First-principles data

antiparallel bilayer of CdI2-type PbCl2 on InSe midway between AbbA BaC and AbbA CbA stacking, sites lettered from the bottom, anions in capitals, strained to a common lattice; rev-vdW-DF2 (remark: not checked against measurements; sensitive to the choice of valence shells); relative energy ΔE referenced to AbbA BaC stacking: 17.66 meV per unit cell; interlayer separation measured between the facing planes of atoms: 3.103 Å
antiparallel bilayer of SnSe2 on GaSe midway between AbbA BaC and AbbA CbA stacking, sites lettered from the bottom, anions in capitals, strained to a common lattice; rev-vdW-DF2 (remark: not checked against measurements; sensitive to the choice of valence shells); relative energy ΔE referenced to AbbA BaC stacking: 12.24 meV per unit cell; interlayer separation measured between the facing planes of atoms: 3.235 Å
antiparallel bilayer of ZrSe2 on GaSe midway between AbbA BaC and AbbA CbA stacking, sites lettered from the bottom, anions in capitals, strained to a common lattice; r2SCAN+rVV10 (remark: not checked against measurements); relative energy ΔE referenced to AbbA BaC stacking: 6.69 meV per unit cell; interlayer separation measured between the facing planes of atoms: 3.313 Å; change in electrostatic potential from the bottom vacuum to the top vacuum: -76.9 mV
antiparallel bilayer of CdI2-type CaCl2 on InSe in AbbA CbA stacking, sites lettered from the bottom, anions in capitals, strained to a common lattice; HSE06-D3(BJ) on r2SCAN+rVV10 geometries (remark: not checked against measurements; sensitive to the layer spacing, which this method didn't relax); relative energy ΔE referenced to AbbA BaC stacking: 3.50 meV per unit cell
antiparallel bilayer of SnS2 on GaSe midway between AbbA BaC and AbbA CbA stacking, sites lettered from the bottom, anions in capitals, strained to a common lattice; rev-vdW-DF2 (remark: not checked against measurements; sensitive to the choice of valence shells); relative energy ΔE referenced to AbbA BaC stacking: 14.80 meV per unit cell; interlayer separation measured between the facing planes of atoms: 3.191 Å
an antiparallel bilayer of HfS2 on GaS midway between AbbA BaC and AbbA CbA stacking, sites lettered from the bottom, anions in capitals, strained to a common lattice; LDA (remark: not checked against measurements); relative energy ΔE referenced to AbbA BaC stacking: 3.51 meV per unit cell; interlayer separation measured between the facing planes of atoms: 3.041 Å; change in electrostatic potential from the bottom vacuum to the top vacuum: -72.6 mV
an antiparallel bilayer of ZrS2 on GaSe in AbbA CbA stacking, sites lettered from the bottom, anions in capitals, strained to a common lattice; LDA (remark: not checked against measurements); relative energy ΔE referenced to AbbA BaC stacking: -22.08 meV per unit cell; interlayer separation measured between the facing planes of atoms: 2.878 Å; change in electrostatic potential from the bottom vacuum to the top vacuum: -108.7 mV; ω_shear (rigid layers): 19.3 cm⁻¹; out-of-plane rigid-layer mode frequency: 35.6 cm⁻¹